First-principles data

Task: estimate the r²SCAN+rVV10 result for Cs2BeHfS4 (space group Fddd).
Answer: energy above hull 85 meV/atom, cohesive energy 4.62 eV/atom, density 3.94 g/cm³ and formation energy with spin-orbit coupling -1.562 eV/atom

Q: What does DFT-HSE06 give for Hf4CTe5 (space group C2/m)?
A: The calculated band gap is 0.00 eV.

Task: estimate the DFT-r2SCAN result for YTi3Bi4 (space group Fmmm).
Answer: elastic constant (C44) 52.1 GPa, elastic constant (C55) 43.3 GPa and elastic constant (C66) 54.9 GPa

Q: What does DFT-r2SCAN give for AuGaSi (space group C2/m)?
A: The wavelength (dip in reflectance) is 420 nm and the reflectance (dip in reflectance) is 55 %.

Q: What does DFT-r2SCAN give for SrCuIn4 (space group Cmcm)?
A: The mean Bader basin volume (Sr) is 19.9 Å³, the mean Bader basin volume (Cu) is 17.8 Å³ and the mean Bader basin volume (In) is 27.0 Å³.

Q: What does DFT-r2SCAN give for La2Pt4InSn (space group P-3m1)?
A: The states at the Fermi level per eV per atom of its element (Sn 5p) is 0.57.

Q: What does r²SCAN shifted to the HSE06 gap give for Na3AuO2 (space group P42/mnm)?
A: The refractive index at 589 nm (across c) is 1.93 and the refractive index at 589 nm (along c) is 1.82.

Task: estimate the DFT-r2SCAN result for BaCuAl (space group Pnma).
Answer: mean Bader charge (Ba) 1.17 e, mean Bader charge (Cu) -1.74 e and mean Bader charge (Al) 0.57 e